Simulation summary

[RPBE//r2SCAN+rVV10] α-cristobalite SiO2(101) with 4.9 NH2 per nm², etch step (*O)3Si(NH2) + HCl(g) → (*O)3SiCl + NH3(g) (HCl replacing NH2), 1.63 nm² cell (remark: r2SCAN+rVV10 missed its lab check on barriers; a higher saddle may lie on the way; a lower path may exist; a proton is already shared or passed in the adsorbed state; the saddle covers only a later part of the step; the surface is metastable, as it has a lower form): activation barrier relative to the adsorbed reactants = 1.32 eV
[PBE0-D3(BJ)//ωB97X-D3(BJ)] the reactant complex of the gas-phase protolysis Al(CH3CH(CH3)O)(CH3)2 + CH3C(O)OH → Al(CH3C(O)O)(CH3)2 + CH3CH(CH3)OH, singlet (remark: not checked against measurements): H(298 K) − ΣH(free reactants, 298 K) = -50.0 kJ/mol
[r²SCAN] InGaZnO4 [P2/m], Mg_Zn–F_i complex, cation-ordered structure, total magnetic moment 1 μB for q = 0 and 0 μB for q = -1 (remark: the same atoms are lower as another defect): offset ΔQ of the potential energy curve minima for charge states 0 and -1 = 1.31 amu^½ Å, maximum displacement of any atom between the q = 0 and q = -1 geometries = 0.13 Å
[r2SCAN+rVV10] hydrogen-terminated germanium (110) with one Ge-H bond per top-layer atom, etch step (*Ge)(*GeH)2GeF + H2O(g) → (*GeH)2GeF(OH) + *GeH (H2O breaking the Ge-Ge back bond), 1.36 nm² surface cell (remark: its k-points omit Γ, so the gap may be too wide): highest occupied level of the slab relative to the vacuum level before reaction = -5.18 eV, LUMO level of the slab before the etch step (E_vac = 0) = -3.05 eV
[r²SCAN] OsAl [Pm-3m], Pt migration by the vacancy mechanism, on Al's site, paired with a vacancy of Al: Bader charge on Pt at the saddle point = -1.63 e, magnetic moment of Pt at the transition state = 0 Bohr magnetons, relaxation volume ΔV_rel at the transition state = 6.5 Å3, shortest Pt-Al interatomic distance at the saddle point = 2.57 Å, shortest Pt-Os interatomic distance at the saddle point = 2.70 Å
[r²SCAN] Si substituting for Ga near the a-SiO2/a-InGaZnO4 interface, layer: amorphous InGaZnO4, distance from interface 2: 1.8 Å, bonded atoms: 5 O (remark: one site in one model; shallow levels aren't counted): most stable charge state over the full EF range of the a-InGaZnO4 bandgap = 1 e
[r²SCAN] inverse spinel Zn2SnO4 [P4_122], As_Sn (remark: this charge state isn't settled): distance between As and its nearest neighbor O in the 0 charge state = 1.85 Å, displacement of As from the lattice site in charge state 0 = 0.08 Å
[r²SCAN] monoclinic ZrO2 [P21/c], interstitial Zr, net spin 0 μB at charge +2 and 1 μB at charge +1 (remark: a lower electronic state was found; the host also self-traps holes; such values missed their lab check): full width at half maximum of the emission band at 0 K for hole capture at charge +1 = 0.45 eV
[r²SCAN] Ni2Al3 [P-3m1] (remark: not checked against measurements): bulk Sharvin conductance per unit area in the [1-100] direction at 300 K = 0.575 ×10¹⁵ S/m²
[r2SCAN+rVV10] zinc blende GaN with Sr on 16.7% of the cation sites and Hf on 16.7% of the cation sites, stress-free, one quasi-random Ga32Sr8Hf8N48 cell: average AIM (Bader) charge of Ga = 1.60 e, average AIM (Bader) charge of Hf = 2.29 e, average AIM (Bader) charge of Sr = 1.45 e, average AIM (Bader) charge of N = -1.69 e
[PBEsol on HSE06 geometries] cubic Y2O3, N_O–V_Y complex, charge +1, spin 1/2, on the Y site with 6 O at a mean 2.28 Å, about C1 symmetry, nucleus: N with 2 O at 1.36 Å and 2 Y at 2.87 to 2.94 Å, part of the defect and with the most spin: ¹⁴N Fermi contact hyperfine constant = 26.4 MHz, dipolar hyperfine coupling T of ¹⁴N (A∥ = A_iso + 2T) = 34.0 MHz, ¹⁴N quadrupole coupling constant e²qQ/h = 4.82 MHz, Voronoi atomic spin population ρ = 0.582 electrons
[rev-vdW-DF2] the reaction Hf(N(CH3)2)2(NH3)* → Hf(HN(CH3)2)(N(CH3)2)(NH2)* on Hf/N-terminated HfN(100) (remark: this method puts whole depositions too far uphill): energy of reaction with all species adsorbed separately = -0.02 eV
[r²SCAN] added Be atom in organosilicate glass (SiCOH), methyl-to-silicon ratio 2:3, Fermi level at the middle of the band gap (remark: not checked against measurements; the glass is a bond-switching model; no lower charge was tried): minimum-energy charge state q = 0.00 e
[r2SCAN-D4/SMD//B3LYP-D4] reaction SiF3-OGa(OH)2(H2O) + HF (aqueous Si–O cleavage, Ga silicate cluster model), with 3 extra explicit water molecules and 1 M etchant, via an associative route (remark: this method missed its lab check; the metal has fewer neighbors than in many solids, so may react far more easily than its film; the metal may hold too few waters; forms with a further bridge, which can be much lower, were left out): ΔG‡(25 °C, largest rise from reactants or any earlier minimum) = 34.7 kJ/mol, log10 of the per-bond transition state theory rate in s⁻¹ at 25 °C in 1 M etchant = 6.7
[GGA-PBEsol] AlN(10-10) passivated with one NH2 group on every outermost Al and one H atom on every outermost N, band of the symmetric N-H stretch of NH2 bonded to Hf (2 modes per cell) at the reacting site before the step N-H* + N-Hf(NH2)3* → (N)2Hf(NH2)2* + NH3 (earlier: HfCl4 binds at N-H and loses Cl as HCl, then NH3 replaces the grafted group's Cl with NH2, releasing HCl (three times)), cell area 0.9 nm² (remark: not checked against measurements; another conformer than in r2SCAN+rVV10): infrared intensity per cell for polarization perpendicular to the surface = 4.2 km/mol
[r2SCAN+rVV10] single aluminum adatom on a bare RuAl(110) surface, no reaction with the surface (remark: this method missed its lab check; the program warned about an electronic state; the slab's magnetism may be an artefact): Eb = E_slab + E_atom − E_slab+atom = 4.54 eV
[LC-ωPBE-D3(BJ)/SMD//B3LYP-D4] H3PO4-assisted hydrolysis of the Si–O bond in SiF3-OAl(OH)2(H2O) (aluminum silicate cluster model) in aqueous solution, with 3 extra explicit water molecules and 1 M etchant, via an associative route (remark: this method missed its lab check; in ωB97M-V/SMD it lies below a neighboring minimum, so is no barrier from that side; includes the metal's uptake of water; the metal may hold too few waters; forms with a further bridge, which can be much lower, were left out): ΔG‡ for H transfer via TS3 measured from the separated reactants at 25 °C = -35.6 kJ/mol
[HSE] rutile TiO2 [P42/mnm], Au on Ti's site, net spin 1 μB at charge 0 and 0 μB at charge -1, in a metastable form at charge 0 and -1 (remark: one charge is never the lowest (negative U); depends on the cell's size; a lower state was found; such values missed their lab check): PL FWHM (0 K, electron capture, initial charge 0) = 0.49 eV
[r²SCAN] amorphous GaZnO_x (Ga/Zn = 1/1), O atom (bonded to 2 Ga and 1 Zn at 1.87 to 1.97 Å), defect-free, melt-quenched sample 5 (remark: such values missed their lab check; a learned potential made the glass): ¹⁷O quadrupole coupling C_Q (eQV_zz/h) = 5.32 MHz, quadrupolar asymmetry parameter ηQ = 0.15
[r2SCAN+rVV10] O adsorbed on clean GaAs(110), coverage 2.2 nm⁻², reaction O(g) → O(surface), 1.35 nm² surface cell (remark: this method missed its lab check on metals; a rebuilt layer, which a real surface needn't reach): average ΔE of reaction over the coverage range from zero to the present coverage = -5.39 eV
[PBEsol on HSE06 geometries] tetragonal SrTiO3 [I4/mcm], Tc_Ti, charge +2, spin 1/2, about C1 symmetry, nucleus: O with 1 Ti at 1.96 Å, 1 Tc at 1.98 Å and 2 Sr at 2.73 to 2.75 Å, 1.98 Å from the atom with the most spin (remark: some of the distortion may be the host's own): isotropic hyperfine parameter a for ¹⁷O = 0.98 MHz, uniaxial hyperfine constant b of the oxygen-17 nucleus (A∥ = a + 2b) = -6.59 MHz, ¹⁷O quadrupole coupling constant = -2.35 MHz, Voronoi atomic spin population ρ = 0.049 electrons
[r2SCAN+rVV10] HBr on clean 4H-SiC(11-20), 0.93 intact molecules per nm² (remark: at best metastable, as a reacted form is lower in r2SCAN+rVV10): shortest interfacial Br-Si bond, adsorbate Br to substrate Si = 2.58 Å, largest Br-H bond length change, adsorbed minus free molecule = 0.024 Å
[rev-vdW-DF2] one Nb atom filling a monovacancy 3.8 Å beneath the Ir(100) surface (remark: this method missed its lab check on pure metals; the real surface reconstructs, unlike this one): substitutional formation energy E_form (Nb supplied by solid niobium, Ir removed to solid iridium) = -1.76 eV
[RPBE on r2SCAN geometries] TiAl3 [I4/mmm], vacancy-mediated Rh diffusion, starting from Rh_Al + V_Al, lowest-energy pair with Rh moved to the Ti site (remark: not checked against measurements; activation energies built on it missed their lab check): in-plane migration barrier, (001) plane = 1.38 eV, upper bound on the migration barrier for three-dimensional diffusion = 1.86 eV, E_saddle,max (solute hops) − E_min (solute–vacancy pair) = 1.38 eV
[r²SCAN] CdS [F-43m], stretched along [111], otherwise unconstrained: strain energy at 15% tensile strain = 123.5 meV per atom, strain energy at 16.7% tensile strain = 149.8 meV per atom, strain energy at 17.5% tensile strain = 162.8 meV per atom, strain energy at 18.1% tensile strain = 172.6 meV per atom, strain energy at 18.8% tensile strain = 182.2 meV per atom, strain energy at 20% tensile strain = 200.2 meV per atom
[transition-state theory with Eckart tunneling on ωB97M-V//ωB97X-D3(BJ)] gas-phase redistribution reaction SiH2(CH3)2 + SiH4 → 2 SiH3CH3 (remark: not checked against measurements): high-pressure-limit log₁₀(reaction efficiency per collision) at 100 °C = -45.0, high-pressure-limit log₁₀(reaction efficiency per collision) at 200 °C = -36.4, high-pressure-limit log₁₀(reaction efficiency per collision) at 300 °C = -30.8, high-pressure-limit log₁₀(reaction efficiency per collision) at 400 °C = -26.8
[PBEsol on r2SCAN geometries] single interstitial Ga atom in a-Ta2N, relaxed from the largest voids, site-averaged (remark: not checked against measurements; a learned potential made the glass): solution energy relative to bulk Ga = -0.40 eV
[r2SCAN with HSE06 band edges] MgZnO2 [Pmc21], Ir on Mg's site, an ordered alloy (remark: spin-orbit coupling matters here, and is left out; less sure for a partly filled d or f shell; an unsure finite-size correction; the host's gap may be too narrow): trap level Et − Ev (2+/3+) = 1.06 eV, trap depth Ec − Et (2+/3+) = 2.80 eV
[binary-encounter-Bethe (BEB) theory on G0W0 levels//ωB97X-D3(BJ)] gaseous As(OEt), name: ethoxoarsenic (remark: not checked against measurements): total electron impact ionisation cross-section at 10 eV = 0.355 Å², total electron impact ionisation cross-section at 12 eV = 0.915 Å², total electron impact ionisation cross-section at 15 eV = 2.15 Å², total electron impact ionisation cross-section at 20 eV = 4.66 Å², total electron impact ionisation cross-section at 30 eV = 8.26 Å², total electron impact ionisation cross-section at 50 eV = 11.1 Å²
[optB88-vdW//rev-vdW-DF2] the reaction CH3CH2I* → CH2CH2I* + H* on Rh(111) precovered with 3.0 PF3 per nm², 1.01 nm² cell (remark: the same calculation in rev-vdW-DF2 missed its lab check on clean surfaces' barriers; any barrier to entering the layer is left out; further bonds break past the saddle): ETS relative to the gas-phase reactant = -0.45 eV
[HSE06 on r2SCAN geometries] amorphous In-Zn oxide (In:Zn = 1:3), O atom (bonded to 1 In and 3 Zn; 3.08 Å from the defect) at an O vacancy holding one H (charge +1; as H on metal; the missing O was bonded to 1 In and 3 Zn; nearest metals Zn at 2.0 Å, Zn at 2.1 Å, In at 2.4 Å, Zn at 2.8 Å and Zn at 3.4 Å) (remark: such values missed their lab check; a learned potential made the glass): ¹⁷O quadrupole coupling C_Q (eQV_zz/h) = 3.18 MHz
[r²SCAN] In-Ga-Zn oxide (amorphous, 2:1:2 metal atomic ratio), Zn atom (bonded to 5 O; 1.92 Å from the defect) at an O vacancy (charge +2; the missing O was bonded to 2 In, 1 Ga and 1 Zn; nearest metals Ga at 1.6 Å, Zn at 1.9 Å, In at 2.5 Å, In at 2.7 Å and In at 3.3 Å) (remark: such values missed their lab check; a learned potential made the glass; includes a lasting rearrangement of the glass): zinc-67 quadrupolar coupling C_Q = -6.3 MHz, quadrupolar asymmetry parameter ηQ = 0.75